DFT results

With HSE06 + spin-orbit coupling, we obtain for electrons in half-Heusler VCoSn [F-43m] a Seebeck coefficient at 600 K (doping 1e+18 per cm³) of -723 μV/K, a Seebeck coefficient at 600 K (doping 1e+19 per cm³) of -525 μV/K, a Seebeck coefficient at 600 K (doping 1e+20 per cm³) of -328 μV/K and a Seebeck coefficient at 600 K (doping 1e+21 per cm³) of -150 μV/K.

Calculations on holes in ZnGeO3 [Pnma] with HSE06 + spin-orbit coupling yield a Seebeck coefficient at 600 K (doping 1e+18 per cm³) of 813 μV/K, a Seebeck coefficient at 600 K (doping 1e+19 per cm³) of 615 μV/K, a Seebeck coefficient at 600 K (doping 1e+20 per cm³) of 417 μV/K and a Seebeck coefficient at 600 K (doping 1e+21 per cm³) of 223 μV/K.

With r2SCAN + spin-orbit coupling, we obtain for electrons in AuInSnSe3 [Cmcm] (remark: The undoped crystal's own electrons and holes change the coefficient by 10 μV/K or more up to 10¹⁹ per cm³ at 600 K and up to 10¹⁹ at 900 K, and the second set's often at heavier doping and lower temperature too. Those values hang on the gap, and on giving electrons and holes the same relaxation time. r2SCAN usually makes a gap too narrow. HSE06 gives these bands a gap of 0.63 eV) a Seebeck coefficient at 600 K (doping 1e+21 per cm³) of -74 μV/K.

Calculations on valence-band holes in P2Ti [Pnma] with r2SCAN + spin-orbit coupling (remark: The undoped crystal's own electrons and holes change the coefficient by 10 μV/K or more up to 10²¹ per cm³ at 300 K, up to 10²¹ at 600 K and up to 10²¹ at 900 K, and the second set's often at heavier doping and lower temperature too. Those values, of which some even have their sign reversed, hang on the overlap, and on giving electrons and holes the same relaxation time. r2SCAN can close a real gap) yield a Seebeck coefficient at 600 K (doping 1e+21 per cm³) of -8 μV/K.

Calculations on n-type conduction in ScSe3Sn [Cmc21] with HSE06 + spin-orbit coupling yield a Seebeck coefficient at 600 K (doping 1e+18 per cm³) of 4 μV/K and a Seebeck coefficient at 600 K (doping 1e+19 per cm³) of 4 μV/K.

Calculations on n-type conduction in Ca4N4Si [P21/c] with r2SCAN + spin-orbit coupling yield a Seebeck coefficient at 600 K (doping 1e+21 per cm³) of -34 μV/K.

With r2SCAN + spin-orbit coupling, we obtain for n-type conduction in 15R-CSi a Seebeck coefficient at 600 K (doping 1e+20 per cm³) of -177 μV/K.

Calculations on n-type conduction in As2BaPd [Cmcm] with r2SCAN + spin-orbit coupling (remark: The undoped crystal's own electrons and holes change the coefficient by 10 μV/K or more up to 10²¹ per cm³ at 300 K, up to 10²¹ at 600 K and up to 10²¹ at 900 K, and the second set's often at heavier doping and lower temperature too. Those values, of which some even have their sign reversed, hang on the overlap, and on giving electrons and holes the same relaxation time. r2SCAN can close a real gap) yield a Seebeck coefficient at 600 K (doping 1e+21 per cm³) of -5 μV/K.

Calculations on n-type conduction in CuLaSi [P63/mmc] with r2SCAN + spin-orbit coupling (remark: The undoped crystal's own electrons and holes change the coefficient by 10 μV/K or more up to 10²¹ per cm³ at 300 K, up to 10²¹ at 600 K and up to 10²¹ at 900 K, and the second set's often at heavier doping and lower temperature too. Those values hang on the overlap, and on giving electrons and holes the same relaxation time. r2SCAN can close a real gap. HSE06 gives these bands no gap) yield a Seebeck coefficient at 600 K (doping 1e+18 per cm³) of -15 μV/K and a Seebeck coefficient at 600 K (doping 1e+19 per cm³) of -15 μV/K.

With HSE06 + spin-orbit coupling, we obtain for valence-band holes in InPt2SbTi2 [I-42d] a Seebeck coefficient at 600 K (doping 1e+18 per cm³) of 721 μV/K, a Seebeck coefficient at 600 K (doping 1e+19 per cm³) of 523 μV/K, a Seebeck coefficient at 600 K (doping 1e+20 per cm³) of 326 μV/K and a Seebeck coefficient at 600 K (doping 1e+21 per cm³) of 140 μV/K.

Calculations on electrons in beta-InSe [P63/mmc] with HSE06 + spin-orbit coupling yield a Seebeck coefficient at 600 K (doping 1e+20 per cm³) of -53 μV/K.

Calculations on n-type conduction in Ag4P2S7 [C2/c] with r2SCAN + spin-orbit coupling yield a Seebeck coefficient at 600 K (doping 1e+21 per cm³) of -75 μV/K.

Calculations on holes in AgIn3As2S2 [P-4m2] with HSE06 + spin-orbit coupling yield a Seebeck coefficient at 600 K (doping 1e+18 per cm³) of 603 μV/K, a Seebeck coefficient at 600 K (doping 1e+19 per cm³) of 410 μV/K, a Seebeck coefficient at 600 K (doping 1e+20 per cm³) of 228 μV/K and a Seebeck coefficient at 600 K (doping 1e+21 per cm³) of 91 μV/K.

With HSE06 + spin-orbit coupling, we obtain for valence-band holes in pyrochlore Lu2O7Sn2 a Seebeck coefficient at 600 K (doping 1e+18 per cm³) of 767 μV/K, a Seebeck coefficient at 600 K (doping 1e+19 per cm³) of 569 μV/K, a Seebeck coefficient at 600 K (doping 1e+20 per cm³) of 371 μV/K and a Seebeck coefficient at 600 K (doping 1e+21 per cm³) of 181 μV/K.

With HSE06 + spin-orbit coupling, we obtain for holes in CaSb4Te7 [P-3m1] a Seebeck coefficient at 600 K (doping 1e+18 per cm³) of 78 μV/K.

With HSE06 + spin-orbit coupling, we obtain for n-type conduction in beta-O7P2Sn2 [P-1] a Seebeck coefficient at 600 K (doping 1e+21 per cm³) of -25 μV/K.